Computed values

Ni in an interstitial position (Ni(i)) in monoclinic HfO2 (charge +1, spin 1/2, about Ci symmetry, nucleus: Hf with 7 O at 2.05 to 2.22 Å, 2.93 Å from the atom with the most spin, mean of 2 alike) was studied in PBEsol on HSE06 geometries (remark: hardly checked against measurements for such a metal; the isotropic part lacks core polarization), where its ¹⁷⁷Hf isotropic hyperfine parameter a_iso equals -2.41 MHz and its axial hyperfine constant b of hafnium-177 with A∥ = a + 2b equals -0.09 MHz.